First-principles data

monoclinic hafnium dioxide (P2<sub>1</sub>/c, No. 14), Ca-on-Hf substitution complexed with a Zr-on-Hf substitution (Ca<sub>Hf</sub>–Zr<sub>Hf</sub>), charge -1, spin 1/2, about C1 symmetry, nucleus: Hf with 7 O at 2.03 to 2.27 Å, 3.99 Å from the atom with the most spin by HSE06 hybrid DFT (remark: this charge is never the stable one; the isotropic part lacks core polarization) => isotropic hyperfine coupling constant of ¹⁷⁷Hf 8.28 MHz, ¹⁷⁷Hf anisotropic hyperfine parameter b (A∥ = a + 2b) 3.38 MHz
α-cristobalite SiO<sub>2</sub>(101) with a surface NH<sub>2</sub> density of 4.9 nm⁻², band of the free N-H stretch of weakly hydrogen-bonded NH2 bonded to Hf and Si (one mode per cell) at the reacting site after the step N-H* + HfCl4 → N-HfCl3* + HCl, 1.6 nm² cell by HSE06-D3(BJ) (remark: such values missed their lab check in r2SCAN+rVV10; one of several forms of this termination; the product may have lower forms) => harmonic frequency 3561 1/cm